Computed values

Formula	Symmetry	Case	experiment	Theory	Remark	Result
AlSn3C3N	Pm	-	-	LDA	-	mean atomic volume 14.3 Å^3/atom
cubic CaSiO3 perovskite	Pm-3m	+2% uniaxial strain along [001]	unstrained CaSiO3 (wollastonite, P-1): refractive index = 1.63 (at 589 nm, single value); unstrained CaSiO3 (wollastonite, triclinic, P-1): size of the birefringence = 0.014 (at 589 nm, natural mineral)	LDA	-	lowest zone-centre optic mode frequency (negative when imaginary) 206.4 1/cm; ⟨ε∞⟩ 3.825; long-wavelength index of refraction (isotropic average) 1.956; Δn (ne − no) 0.010
ordered AgBr₀.₂I₀.₈	I4/mmm	-1% biaxial strain in the (110) plane	-	r2SCAN	without LO-TO splitting	maximum zone-center phonon frequency (no LO-TO splitting) 126 1/cm
Co1 Ni1 Pt2	P2/m	-	-	r2SCAN	-	a-axis lattice constant 4.530 Å; cell length b 2.709 Å; c 4.673 Å; density 15.66 g/cm3; average nearest-neighbor distance 2.637 Å; conventional unit cell angle β 110.1 °
Ca6 Se8 Zr1	Fm3̄m	-	-	GLLB-SC	-	theoretical energy band gap 3.29 eV
Ca1 Ni1 Pd1	Imma	-	-	r2SCAN	-	mean atomic volume 16.9 Å^3/atom
Hg1 Pb2 S6 Sn3	P3̄1m	-	-	HISS+SOC	-	mean atomic volume 24.6 Å^3/atom
InGaZnO4	R3m	+1% uniaxial strain along [0001]	-	r2SCAN	without LO-TO splitting	maximum zone-center phonon frequency (no LO-TO splitting) 638 1/cm